First-principles data

Ti at the Σ7 symmetric tilt grain boundary with [0001] tilt axis and (21$\bar{3}$0) boundary plane in hcp Ru (one solute atom per 0.61 nm²) was studied in DFT-r2SCAN (remark: not checked against measurements; the host has moments that may be an artifact), where its solute energy at the fracture surface, left in place after cleavage, relative to substitutional solution in bulk Ru (negative = segregates) equals -0.65 eV.

molybdenum at the coincidence-lattice interface of ruthenium (0001) with the nitrogen-terminated (111) face of TiN (one solute atom per 1.01 nm², matched at 16:13 surface cells, rotated by 13.9°, TiN strained by 0.3% and 0.3%) was studied in DFT-r2SCAN (remark: not checked against measurements; an idealized interface, with no sites tried inside the TiN), where its free-surface segregation energy, solute on the TiN fracture surface, referenced to a substitutional site in bulk ruthenium (negative if bound) equals -0.45 eV.